DFT results

With rev-vdW-DF2//r²SCAN+rVV10, we obtain for the reaction [C4H9S]* + Si(OH)(OtBu)3 → OH* + [C4H9S]Si(OtBu)3 (Si(OH)(OtBu)3 = tris(tert-butoxy)(hydroxy)silane) at a full inhibitor layer of butanethiol (bound by BuSH → C4H9S* + ½ H2; 6.1 per nm²) on bare (111) face of copper (surface cell area 1.48 nm²) (remark: not checked against measurements; a surface atom is drawn up, over an unknown barrier; an inhibitor lifts off the surface, over an unknown barrier; from a constrained structure, not a true saddle) a ΔE‡ relative to the separated reactants of 4.07 eV and an activation barrier relative to the adsorbed state of 4.59 eV.

Calculations on the reaction [C6H5N]H* + HfCp(NMe2)3 → [C6H5N]Hf(C5H5)(NMe2)2* + HNMe2 (HfCp(NMe2)3 = (cyclopentadienyl)tris(dimethylamido)hafnium) at a full inhibitor layer of aniline (bound by aniline → C6H6N* + ½ H2; 2.7 per nm²) on bare W(110) (1.48 nm² cell) with optB88-vdW//r²SCAN+rVV10 (remark: not checked against measurements) yield a ΔE‡ relative to the separated reactants of 0.56 eV, an activation barrier relative to the adsorbed state of 1.68 eV, an energy of the adsorbed products relative to the separated reactants of 0.18 eV and an E(separated products) − E(separated reactants) of -0.24 eV.

With r²SCAN+rVV10, we obtain for the reaction O-[C3H9Si]* + GaCl3 → O-GaCl2* + [C3H9Si]Cl at a full inhibitor layer of (dimethylamino)trimethylsilane (bound by SiMe3(NMe2) + H* → SiC3H9* + C2H7N; 2.5 per nm²) on a-HfO2 with an OH site density of 6.7 sites/nm² (surface cell area 1.19 nm²) (remark: not checked against measurements; one patch of a glass that a learned potential made) a ΔE‡ relative to the separated reactants of -0.01 eV, an activation barrier relative to the adsorbed state of 1.92 eV, an energy of the adsorbed products relative to the separated reactants of -1.48 eV and an E(separated products) − E(separated reactants) of -1.11 eV.

Calculations on the reaction Cu(dmap)2 → C10H23CuN2O2* + H* (by C-H scission, with the H going to the surface's N; Cu(dmap)2 = bis(1-dimethylamino-2-propoxo)copper) on clean TiN(100) surface (surface cell area 1.78 nm²) with optB88-vdW//r²SCAN+rVV10 (remark: r2SCAN+rVV10 missed its lab check on barriers) yield a ΔE‡ relative to the separated reactants of -2.89 eV.